Task: estimate the PBEsol result for ordered Na0.5Li0.5SbSe2 (space group Cm, No. 8).
Answer: formation energy -0.62 eV per atom

Q: What does MACE-MPA-0 (machine-learned potential) give for LaBi3Al4O12 (space group Im-3m)?
A: The volume is 11.1 Å³ per atom.

Task: estimate the PBE result for the (010) surface of NbWMo2 (space group Cmmm) (9.0 Å film).
Answer: work function 4.74 eV

Task: estimate the r2SCAN result for RbKTiCl6 (space group F-43m, No. 216).
Answer: density 2.645 g/cm³, mean distance to the nearest neighbour 2.604 Å, lattice constant a 9.890 Å, mean distance from K to its 12 nearest neighbours 3.499 Å and mean distance from Rb to its 12 nearest neighbours 3.499 Å